Calculations on Cu substituting for Pd in Pd2P [Fm-3m] (1 in 16) with r2SCAN yield an energy of substitution of 0.54 eV.